First-principles data

Q: What does rev-vdW-DF2 give for Sb<sub>2</sub>Se<sub>2</sub>Te (space group R3m, rhombohedral) (shear strain of +1.2% between the [11-20] and [0001] directions) (remark: doubtful)?
A: The hole mass (harmonic mean over directions) is 0.153 m_e.

Task: estimate the PBEsol result for TiSiO4 (space group I41/a) (remark: doubtful).
Answer: mean electron effective mass 3.05 m_e